compound	system	method	remark	energy relative to AbC AccA stacking [meV per unit cell]	d_int (distance between the layers' facing atomic planes) [angstrom]	electrostatic potential jump from the vacuum below to the vacuum above [mV]	in-plane rigid-layer mode frequency [cm^-1]	layer-breathing phonon frequency with the layers treated as rigid [cm^-1]
a bilayer of GaSe-type GaInS2 (S-Ga-In-S from the bottom) on SnSe2 in AbC BaaB stacking	sites lettered from the bottom, anions in capitals, strained to a common lattice	DFT-LDA	not checked against measurements	2.21	2.912	-358.5	16.2	26.6